crystal & system & method & remark & lattice thermal conductivity at 300 K (free paths limited by boundaries to 20 nm) [W/(m K)] & lattice thermal conductivity at 300 K (free paths limited by boundaries to 100 nm) [W/(m K)] & lattice thermal conductivity at 300 K (free paths limited by boundaries to 1000 nm) [W/(m K)] \\
\hline
4H-SiC & In dopant on a Si site (In$_\text{Si}$), 4H phase, 1×10²⁰ cm⁻³ defects on Si h sites, charge state -1, without free-carrier scattering, orientationally averaged & HSE06 (partly with r²SCAN force constants) + T-matrix and Boltzmann transport & the same calculation in r2SCAN missed its lab check on dopants that give free carriers; the defect's scattering is probably a little low; from a small supercell, whose images affect the defect strongly & 26.4 & 56.7 & 91.5 \\